First-principles data

MgHg2PbS4 (P3m1) | PBE+D3 | electron effective mass: 0.16 m0